Calculated properties

NaSr3Pb3Cl13 in R3; DFT-r2SCAN; magnetic moment: 0.00 Bohr magnetons per atom
orthorhombic Sr$_2$HfTe$_4$ in Pbam, No. 55, (001) surface; r²SCAN+rVV10; IP: 5.06 eV
PbMo2O5(SeO3)2 in P-1; r²SCAN+rVV10; enthalpy of formation: -1.57 eV/atom
rhombohedral Na$_3$CuTa$_3$NbO$_{12}$ in R3, No. 146; DFT-r2SCAN; enthalpy of formation: -2.68 eV/atom
tetragonal Bi$_2$NiO$_4$ in P4/ncc, No. 130; r²SCAN+U; magnetic moment: 0.00 Bohr magnetons per atom
tetragonal Cu$_3$Fe$_3$Ga$_2$Te$_8$ in P$\bar{4}$, No. 81; DFT-r2SCAN; enthalpy of formation: -0.17 eV/atom
Ba3ZnRuIrO9 in P-3m1; r²SCAN+rVV10; highest magnetic moment on any atom: 1.38 Bohr magnetons; net magnetization: 0.00 T
orthorhombic Mg$_6$ZnAlSbTe$_7$ in Pma2, No. 28; r²SCAN+rVV10; density: 4.05 g cm⁻³; E$_{hull}$ (compound itself excluded from the hull): 25 meV atom⁻¹; cohesive energy per atom: 3.13 eV/atom